First-principles data

| compound | space group | functional | result |
|---|---|---|---|
| TlHgSnBr₅ (thallium mercury tin bromide) | C2/c, monoclinic | r2SCAN+rVV10 | mean Bader charge on thallium atoms 0.73 e; mean Bader charge on mercury atoms 0.71 e; mean Bader charge on tin atoms 1.21 e; mean Bader charge on bromine atoms -0.53 e |
| LiPuF₄ (lithium plutonium fluoride) | I4₁/a, tetragonal | r2SCAN+U | mean Bader charge on lithium atoms 0.92 e; mean Bader charge on plutonium atoms 2.35 e; mean Bader charge on fluorine atoms -0.82 e |
| BaCa2SnI8 | P2/m | r2SCAN+rVV10 | mean Bader charge on barium atoms 1.51 e; mean Bader charge on calcium atoms 1.54 e; mean Bader charge on tin atoms 1.02 e; mean Bader charge on iodine atoms -0.70 e |
| intermetallic ZrTi₂Mn₉ | C2/m, monoclinic | DFT-r2SCAN | mean Bader charge on zirconium atoms 1.44 e; mean Bader charge on titanium atoms 1.20 e; mean Bader charge on manganese atoms -0.43 e |
| intermetallic MnNiIr₂ | P4/mmm, tetragonal | DFT-r2SCAN | mean Bader charge on manganese atoms 0.95 e; mean Bader charge on nickel atoms 0.18 e; mean Bader charge on iridium atoms -0.56 e |
| intermetallic MnCoPtZn | F4̄3m, cubic | DFT-r2SCAN | mean Bader charge on manganese atoms 0.84 e; mean Bader charge on cobalt atoms 0.07 e; mean Bader charge on platinum atoms -1.29 e; mean Bader charge on zinc atoms 0.39 e |
| AcPdI (actinium palladium iodide) | R3̄m, rhombohedral | r2SCAN+rVV10 | mean Bader charge on palladium atoms -1.10 e; mean Bader charge on actinium atoms 1.82 e; mean Bader charge on iodine atoms -0.72 e |
| intermetallic YZr₂Ir₂In₃ | Amm2, orthorhombic | DFT-r2SCAN | mean Bader charge on yttrium atoms 1.62 e; mean Bader charge on zirconium atoms 1.61 e; mean Bader charge on iridium atoms -1.89 e; mean Bader charge on indium atoms -0.36 e |
| intermetallic SrZnIn | C2/m, monoclinic | DFT-r2SCAN | mean Bader charge on strontium atoms 1.33 e; mean Bader charge on zinc atoms -0.59 e; mean Bader charge on indium atoms -0.74 e |
| Fr2LiYbBr6 | Fm-3m | r2SCAN+rVV10 | mean Bader charge on francium atoms 0.86 e; mean Bader charge on lithium atoms 0.92 e; mean Bader charge on ytterbium atoms 1.93 e; mean Bader charge on bromine atoms -0.76 e |
| Tl₂ReBr₄Cl₂ | C2/m, monoclinic | r2SCAN+rVV10 | mean Bader charge on thallium atoms 0.75 e; mean Bader charge on rhenium atoms 1.59 e; mean Bader charge on bromine atoms -0.49 e; mean Bader charge on chlorine atoms -0.58 e |
| intermetallic Ni₂RhIr₂ | P3̄m1, trigonal | DFT-r2SCAN | mean Bader charge on nickel atoms 0.15 e; mean Bader charge on rhodium atoms 0.08 e; mean Bader charge on iridium atoms -0.19 e |
| Ca₂Mn₂Si₄O₁₁(OH)₄·2H₂O | C2, monoclinic | r2SCAN+U | mean Bader charge on calcium atoms 1.67 e; mean Bader charge on manganese atoms 1.90 e; mean Bader charge on hydrogen atoms 0.62 e; mean Bader charge on silicon atoms 3.32 e; mean Bader charge on oxygen atoms -1.49 e |
| ZrTi4Rh | C2/m | DFT-r2SCAN | mean Bader charge on zirconium atoms 0.80 e; mean Bader charge on titanium atoms 0.44 e; mean Bader charge on rhodium atoms -2.57 e |
| KPaS₂ (potassium protactinium sulfide) | R3̄m, rhombohedral | r2SCAN+rVV10 | mean Bader charge on potassium atoms 0.79 e; mean Bader charge on protactinium atoms 1.96 e; mean Bader charge on sulfur atoms -1.37 e |
| KBiGeTe₃ | P3m1, trigonal | r2SCAN+rVV10 | mean Bader charge on potassium atoms 0.78 e; mean Bader charge on bismuth atoms 0.84 e; mean Bader charge on germanium atoms 0.50 e; mean Bader charge on tellurium atoms -0.70 e |
| NbVCo2Sn2 | Pm | DFT-r2SCAN | mean Bader charge on niobium atoms 1.13 e; mean Bader charge on vanadium atoms 1.05 e; mean Bader charge on cobalt atoms -1.02 e; mean Bader charge on tin atoms -0.07 e |
| Tl2PbNi2O6 | C2/m | r2SCAN+U | mean Bader charge on thallium atoms 1.07 e; mean Bader charge on lead atoms 2.01 e; mean Bader charge on nickel atoms 1.31 e; mean Bader charge on oxygen atoms -1.13 e |
| SrCa₂PbBr₈ (strontium calcium lead bromide) | P2/m, monoclinic | r2SCAN+rVV10 | mean Bader charge on strontium atoms 1.60 e; mean Bader charge on calcium atoms 1.58 e; mean Bader charge on lead atoms 1.23 e; mean Bader charge on bromine atoms -0.75 e |
| Ni4RhAl5 | P4/mmm | DFT-r2SCAN | mean Bader charge on nickel atoms -1.84 e; mean Bader charge on rhodium atoms -2.21 e; mean Bader charge on aluminum atoms 1.91 e |
| Hf3Fe2Au | P4/mmm | DFT-r2SCAN | mean Bader charge on hafnium atoms 1.33 e; mean Bader charge on iron atoms -1.27 e; mean Bader charge on gold atoms -1.46 e |
| LaCrF₇ (lanthanum chromium fluoride) | P2₁/c, monoclinic | r2SCAN+U | mean Bader charge on lanthanum atoms 2.44 e; mean Bader charge on chromium atoms 2.36 e; mean Bader charge on fluorine atoms -0.69 e |
| intermetallic TiTa₅Nb₄ | C2/m, monoclinic | DFT-r2SCAN | mean Bader charge on titanium atoms 1.03 e; mean Bader charge on tantalum atoms -0.23 e; mean Bader charge on niobium atoms 0.03 e |
| PdTi₃Se₆ (palladium titanium selenide) | R3̄, rhombohedral | DFT-r2SCAN | mean Bader charge on palladium atoms 0.21 e; mean Bader charge on titanium atoms 1.66 e; mean Bader charge on selenium atoms -0.87 e |